| Formula | Case | Method | Remark | Bader effective charge of carbon in the ground state [e] | Q_Bader of C (final state, incl. core-hole charge) [e] | Increase in the adsorbate's Bader electron population with the core hole (an overestimate of the charge transfer) |
|---|---|---|---|---|---|---|
| amorphous SiO2 with 4.1 OH per nm² | C atom (in a molecule with no bond to the surface; bonded to 2 H and 2 C) of intact adsorbed (2,4-dimethylpentadienyl)(ethylcyclopentadienyl)ruthenium, coverage 0.69 per nm² | r2SCAN on r2SCAN+rVV10 geometries | one small patch, and a learned potential made the glass; the surface is metastable, as it has a lower form | 0.07 | -1.08 | 0.05 |